clean TiN(100) vs. a-SiO2 with 4.1 OH/nm², initial uptake of RuO4 after the inhibitor pyridine (100 Pa; a layer with a one-molecule gap in each cell wherever it stays), precursor at 10 Pa; transition-state theory on rev-vdW-DF2//r2SCAN+rVV10 (no better than guessing on published processes) (remark: this method missed its lab check on sticking probabilities; first steps on ideal surfaces, not a film's selectivity; one patch of a glass that a learned potential made; the limits are for a further step that takes 1 s or no time; the slab has a lower form; this approach missed its lab check on selectivity; uptake on TiN(100) may be too high); lower limit of log10 of the uptake rate on TiN(100) over that on SiO2 (150 °C): 12.2; lower limit of log10 of the uptake rate on TiN(100) over that on SiO2 (250 °C): 10.7; lower limit of log10 of the uptake rate on TiN(100) over that on SiO2 (350 °C): 9.6; upper limit of log10 of the uptake rate on TiN(100) over that on SiO2 (150 °C): 24.7; upper limit of log10 of the uptake rate on TiN(100) over that on SiO2 (250 °C): 23.1; upper limit of log10 of the uptake rate on TiN(100) over that on SiO2 (350 °C): 21.9